Simulation summary

| compound | case | functional | remark | IP [eV] |
|---|---|---|---|---|
| CrPCl | sheet, +3% uniaxial strain in its plane, at right angles to a shortest lattice vector, other dimensions held | HSEsol | doubtful | 7.0 |
| NiClI | nanosheet | GGA-PBE | doubtful | 5.8 |